1. tetragonal Al4PtNiIr4Mn2Ti4 [I-42m, #121]: HSE06 (remark: doubtful: it includes the strain energy of another functional's geometry) formation energy -0.84 eV per atom
2. orthorhombic SnZn2PbS4 [Pmmm, #47]: PET-OMat-S (machine-learned potential) formation energy -0.34 eV per atom
3. rhombohedral CrTa2HfC3 [R3m, #160]: MS0 (remark: doubtful: it includes the strain energy of another functional's geometry) formation energy -0.41 eV per atom
4. tetragonal GaCo2Ta [P4/mmm, #123]: r²SCAN formation energy -0.22 eV per atom
5. tetragonal Cr2V5Ti [I4/mmm, #139]: SevenNet-l3i5 (machine-learned potential) formation energy -0.02 eV per atom
6. Ta2AlC MAX phase [P63/mmc]: MACE-MPA-0 (machine-learned potential) formation energy -0.57 eV per atom
7. orthorhombic Al2Ru [Fddd, #70]: GGA-PBEsol formation energy -0.69 eV per atom
8. SnS [Imm2]: RPA@r²SCAN (remark: doubtful: it includes the strain energy of another functional's geometry) formation energy -0.49 eV per atom; vs experiment: SnS (Pnma): formation enthalpy = -100 kJ/mol (298 K)
9. rhombohedral samarium oxychloride [R-3m, #166]: SevenNet-l3i5 (machine-learned potential) formation energy -3.08 eV per atom; vs experiment: SmOCl (tetragonal, P4/nmm): formation enthalpy = -1000.4 kJ/mol (298 K)
10. trigonal ULi4K2O6 [P-3m1, #164]: MACE-MPA-0 (machine-learned potential) formation energy -2.28 eV per atom
11. Y2ScHf3Ir6 [Immm]: HSE06 formation energy -0.99 eV per atom
12. trigonal barium titanate [P3m1, #156]: LAK formation energy -2.87 eV per atom; vs experiment: BaTiO3 (P4mm): formation enthalpy = -1659.8 kJ/mol (298 K)
13. cubic Cu4IrTa [F-43m, #216]: PET-OMAD-S (machine-learned potential) formation energy -0.16 eV per atom
14. RuPt2PdSi4 [Pm]: r²SCAN formation energy -0.68 eV per atom
15. rhombohedral P8S9 [R-3m, #166]: rev-vdW-DF2 formation energy -0.05 eV per atom
16. trigonal Ni4VSi5 [P3m1, #156]: MACE-MPA-0 (machine-learned potential) formation energy -0.33 eV per atom
17. rhombohedral Sn2VS6 [R-3, #148]: HSE06 (remark: doubtful: it includes the strain energy of another functional's geometry) formation energy -0.48 eV per atom
18. Zr2TiS4Se2 [Cm]: PET-MAD-S 1.6+D3(BJ) (machine-learned potential) formation energy -1.68 eV per atom
19. rhombohedral VGaMn3Se8 [R3m, #160]: r²SCAN (remark: doubtful: it includes the strain energy of another functional's geometry) formation energy -0.69 eV per atom
20. La4AlSbSe2 [P2/m]: HSE06 formation energy -1.53 eV per atom
21. tetragonal LaBa2SbO6 [P4/mmm, #123]: LDA (remark: doubtful: it includes the strain energy of another functional's geometry) formation energy -2.67 eV per atom
22. orthorhombic Cu5AuAg2 [Immm, #71]: MACE-MPA-0 (machine-learned potential) formation energy 0.05 eV per atom
23. tetragonal Au2CsPO4 [I-42m, #121]: SevenNet-0 (machine-learned potential) formation energy -1.17 eV per atom
24. ZrNi2Cd3 [P6/mmm]: GGA-PBEsol formation energy 0.06 eV per atom
25. Lu6Zn4CdSi [Cmmm]: HSE06 formation energy -0.40 eV per atom
26. monoclinic ordered CrGaSe0.5S2.5 [Cm, #8], ferromagnetically ordered: rev-vdW-DF2 formation energy -0.74 eV per atom
27. monoclinic In3Ag7 [C2/m, #12]: HSE06 formation energy -0.06 eV per atom
28. In2Al4As3Sb3 [P3m1]: HSE06 formation energy -0.34 eV per atom
29. Ti6CoAg [I4/mmm]: r²SCAN formation energy 0.01 eV per atom
30. monoclinic Ag2CuFr3As2 [C2/m, #12]: GGA-PBEsol formation energy -0.25 eV per atom
31. cubic CdCu4Sc [F-43m, #216]: GGA-PBEsol formation energy -0.25 eV per atom
32. monoclinic ordered Ag2HgSi0.5Ge0.5Se2Te2 [C2, #5]: HSE06 formation energy -0.27 eV per atom